Simulation summary

* SrZn2N2 in P-3m1, at 600 K: r2SCAN frequency below which heat is carried in 100 nm grains (50%) 104 cm-1, frequency below which heat is carried in 100 nm grains (90%) 186 cm-1
* IrSe2F in C2/m, at 600 K: r2SCAN cubic forces at classical thermal displacements percent of harmonic 21, four phonon percent of heat carrying phonons scattering 8, tunnelling percent of conductivity 1